Calculated properties

At the PET-OMat-S (machine-learned potential) level, Co2 Eu1 Si2 (space group I4/mmm) shows a formation energy of -0.66 eV per atom.
According to DFT-PBEsol, C6 Ti5 V1 (space group C2/m) has a formation energy of -0.86 eV per atom.